{"compound": "TlInSe2", "space_group": "R3m", "system": "temperature: 300, bands: hse06, doping: 19", "method": "Boltzmann transport at a constant relaxation time (r2SCAN's bands fitted to HSE06's, with spin-orbit coupling)", "Seebeck coefficient with 10¹⁹ electrons per cm³ at 300 K from the bands alone [μV/K]": -256, "conductivity mass with 10¹⁹ electrons per cm³ at 300 K [mₑ]": 0.24, "complexity factor with 10¹⁹ electrons per cm³ at 300 K": 5.2, "peak power factor with electrons at 300 K for 10 fs [μW/(cm K²)]": 12.8, "peak power factor with electrons at 300 K for 10 fs along the best axis [μW/(cm K²)]": 16.8, "ratio of the best axis's peak power factor with electrons at 300 K to the worst axis's at that doping": 1.6}